First-principles data

the ScSe$_2$ (20$\bar{1}$) surface (space group C2/m, #12) (outermost layer Se, subsurface ScSe, from the bulk band edges) was studied in hybrid DFT (HSE06), where its ionization potential (IP) equals 5.7 eV.
Within hybrid DFT (HSE06), the (0001) surface of Ba5Bi3 (space group P63/mcm) (ending in half a plane of Ba over Ba3Bi3, from the bulk band edges) is found to have an ionization potential (IP) of 2.1 eV.
the La$_3$Au$_3$Sb$_4$ (100) surface (space group I$\bar{4}$3d, #220) (outermost layer a half-occupied layer of La$_2$Au$_2$, subsurface 2 Sb, from the bulk band edges) was studied in hybrid DFT (HSE06), where its ionization potential (IP) equals 4.3 eV.
Within hybrid DFT (HSE06), the Mg$_2$V$_2$O$_7$ (001) surface (space group P$\bar{1}$, #2) (outermost layer O, subsurface O, Mg and V, from the bulk band edges) is found to have an ionization potential (IP) of 8.3 eV.
the CaAgSb (100) surface (space group Pnma, #62) (outermost layer Ca, subsurface Ag, from the bulk band edges) was studied in hybrid DFT (HSE06) (remark: The ionisation energy lies outside the usual range, so it may be wrong), where its ionization potential (IP) equals 1.9 eV.
The (102) surface of Cd2SeS (space group I-42d) (ending in Cd2SeS over Cd2SeS, from the bulk band edges) was studied in r²SCAN+rVV10, where its ionization potential (IP) equals 6.1 eV.
The (110) surface of SrLaCrO4 (space group I4mm) (ending in half a plane of O over SrLaCrO2, from the bulk band edges) was studied in hybrid DFT (HSE06), where its ionization potential (IP) equals 5.7 eV.
Within r²SCAN+U, the Sr$_3$Fe$_2$O$_5$ (110) surface (space group Cmmm, #65) (outermost layer a half-occupied layer of Sr, subsurface O, Sr and O, from the bulk band edges) is found to have an ionization potential (IP) of 2.9 eV.
Within hybrid DFT (HSE06), the Ag$_2$ZnSiO$_4$ (110) surface (space group I$\bar{4}$, #82) (outermost layer a half-occupied layer of AgZn, subsurface O, from the bulk band edges) is found to have an ionization potential (IP) of 6.6 eV.
the Li$_3$Ba$_2$NbN$_4$ (10$\bar{1}$) surface (space group C2/c, #15) (outermost layer Ba, subsurface N, from the bulk band edges) was studied in hybrid DFT (HSE06), where its ionization potential (IP) equals 2.3 eV.
A (001)-oriented surface of Ba$_5$Bi$_2$O$_9$(O$_2$) (space group C2, #5) (outermost layer a half-occupied layer of O, subsurface Ba, O and 2 O, from the bulk band edges) was studied in hybrid DFT (HSE06), where its ionization potential (IP) equals 4.0 eV.
Within hybrid DFT (HSE06), the (101) surface of Cu2ScO4 (space group I41/a) (ending in O over ScO, from the bulk band edges) is found to have an ionization potential (IP) of 6.7 eV.
Within hybrid DFT (HSE06), the Sr$_2$Cu$_3$O$_4$Br$_2$ (001) surface (space group I4/mmm, #139) (outermost layer a half-occupied layer of Br, subsurface Sr, from the bulk band edges) is found to have an ionization potential (IP) of 6.4 eV.
Within hybrid DFT (HSE06), the Sr$_4$AgF$_{10}$ (01$\bar{1}$8) surface (space group R$\bar{3}$m, #166) (outermost layer F, subsurface Sr, from the bulk band edges) is found to have an ionization potential (IP) of 7.1 eV.
the BaGe$_2$O$_5$ (133) surface (space group Cmce, #64) (outermost layer 2 O (out of Ba$_2$O$_{10}$), subsurface Ba$_2$O$_8$ (out of Ba$_2$O$_{10}$) and 4 Ge, from the bulk band edges) was studied in hybrid DFT (HSE06), where its ionization potential (IP) equals 7.8 eV.
Within r²SCAN+rVV10, the Ag$_3$VSe$_2$S$_2$ (201) surface (space group Cmm2, #35) (outermost layer Se, subsurface Se and 3 Ag, from the bulk band edges) is found to have an ionization potential (IP) of 5.7 eV.